formula  space group  method  Pugh's ratio B/G  longitudinal sound velocity vL [km s⁻¹]  transverse speed of sound [km s⁻¹]  average speed of sound [km s⁻¹]  θ_Debye [K]  minimum lattice thermal conductivity [W/(m·K)]
CsIO3  R3m  r²SCAN  1.60  2.91  1.70  1.89  205  0.47